## Te2SO7 [Pmn21], scheme: MBD, parts: layers
HSE06+MBD (on r²SCAN+rVV10's structures) results
exfoliation energy in HSE06+MBD: 38.8 meV/Å²

## SiSe2 [P21/c], scheme: MBD, parts: layers
HSE06+MBD (on r²SCAN+rVV10's structures) results
exfoliation energy in HSE06+MBD: 11.9 meV/Å²